Simulation summary

surface reaction SiH$_{2}$SiH$_{2}$(ads) → 2 SiH$_{2}$(ads) on the Si-terminated (210) face of HfSi (lattice parameters b < c < a)
functional: harmonic transition-state theory on optB88-vdW//rev-vdW-DF2
remark: the same calculation in rev-vdW-DF2 missed its lab check on barriers
log10 of the forward rate constant in s⁻¹ (200 °C): 4.0
log10 of the forward rate constant in s⁻¹ (300 °C): 5.5
log10 of the forward rate constant in s⁻¹ (400 °C): 6.7
log10 of the backward rate constant in s⁻¹ (300 °C, per site at unit coverages): 6.8

CH$_{3}$CH(CH$_{3}$)OH* → CH$_{3}$CH(CH$_{3}$)O* + H*, Rh(111), 2.5 Me-amd nm⁻² precoverage, 1.57 nm² cell, Me-amd: N,N'-dimethylacetamidinate
functional: optB88-vdW//rev-vdW-DF2
remark: the same calculation in rev-vdW-DF2 missed its lab check on clean surfaces' barriers
activation barrier from the adsorbed reactant: 0.75 eV

glassy SnO$_{2}$, reaction Sn-O + HBr → Sn-Br + H-O of one molecule with one Sn-O bond, attack at the Sn of one SnO6 unit, 2.17 Å bond taken as typical, leaving O shared by 3 Sn at 101° and 106° to this bond
functional: r²SCAN on r²SCAN+rVV10 geometries
remark: the same calculation in r2SCAN+rVV10 missed its lab check on reaction energies; a learned potential made the glass; other bonds change too; the search is unsure in glasses with a metal; the molecule falls apart with no barrier
reaction energy (from the free gas and the empty glass, negative if favourable): 1.86 eV

dissociation of adsorbed CH$_{3}$C(CH)NH$_{2}$ into adsorbed CH$_{3}$C(C)NH$_{2}$ and H on Pt(111)
functional: harmonic transition-state theory on rev-vdW-DF2
remark: this method missed its lab check on barriers
log10 of the forward rate constant in s⁻¹ (200 °C): 10.4
log10 of the forward rate constant in s⁻¹ (300 °C): 11.2
log10 of the forward rate constant in s⁻¹ (400 °C): 11.7
log10 of the backward rate constant in s⁻¹ (300 °C, per site at unit coverages): 5.0

the reaction Ta((CH3)3CN)(N(CH3)2)* → Ta(N(CH3)2)* + (CH3)3CN* on Al-terminated Al3Ta(110) precovered with 17.2 Al per nm², 1.4 nm² cell
functional: harmonic transition-state theory on rev-vdW-DF2
remark: this method missed its lab check on clean surfaces' barriers; the surface itself rearranges; an adsorbed state may be short-lived; the barrier may be too high, as the path starts above the reactants' lowest state; the saddle has no imaginary mode on a rigid slab; a lower path, on which other bonds change too, may exist
log10 of the backward rate constant in s⁻¹ (300 °C, per site at unit coverages): 2.9

hydroxylated m-HfO$_{2}$(001), 7.6 OH nm⁻² in bridging sites, recoil ejection of Hf from the surface, kick along the outward normal to the Hf atom, which has 6 Hf-O bonds to the surface and lies 1.70 Å below the highest atom, 1.06 nm² cell at 0 K, one trajectory after a recoil of 12.63 eV, the departing fragment being the kicked atoms with any ligands that hung on them, less any that have broken away
functional: r²SCAN molecular dynamics
remark: may be off, as the trajectory didn't conserve energy well
greatest force pulling the departing fragment back: 6.76 eV/Å
rise of the departing fragment at the greatest force: 0.48 Å

(2×2)-O/Ru(0001) (0.25 ML, hcp hollow), N atom (bonded to 2 C and Mo, and to Ru of the surface; one of 2 alike) of intact adsorbed Mo(NtBu)2(NMe2)2, adsorbate coverage of 0.57 per nm²
functional: r²SCAN on r²SCAN+rVV10 geometries
Bader charge of N (ground state): -1.14 e
Bader charge of N (with the core hole, counting its charge): -1.15 e
adsorbate's gain of Bader electrons with the core hole (which overstates the charge transfer): 0.71

O_i in the interfacial region of HfO$_{2}$ on Si(001), 0.9 Å into the amorphous HfO2 from interface 2, the lower (001) face of Si against HfO2, bonded to 1 Hf + 1 Si at charge 0, bonded to 1 Hf + 1 Si at charge -2
functional: HSE06
remark: one site in one model; shallow levels aren't counted; the defect moves or rebonds away from this site
stable charge across the gap of Si: 0.00 e